Calculated properties

- 4H-SiC (P63mc), C on Si's site next to Mg on Si's site, on the quasi-cubic site of Si and the quasi-cubic site of Si, net spin 1 μB at charge -1 and 0 μB at charge -2: HISS + one-dimensional multiphonon theory with HSE06 coupling (remark: from an extrapolated curve; other routes probably dominate; such values missed their lab check badly, and real capture can be far faster) direct MPE hole capture cross section at 300 K (initial charge -2) 6e-19 cm²
- monoclinic HfO₂, oxygen vacancy complexed with a magnesium substitutional on hafnium, on the O site with 3 Hf neighbours at a mean 2.08 Å, net spin 1 μB at charge +1 and 0 μB at charge 0: HISS + one-dimensional multiphonon theory with HSE06 coupling (remark: one charge is never the lowest (negative U); the host also self-traps holes; near or past the s-wave limit, so it only shows fast capture; such values missed their lab check badly, and real capture can be far faster) direct MPE hole capture cross section at 300 K (initial charge 0) 4.6e-14 cm²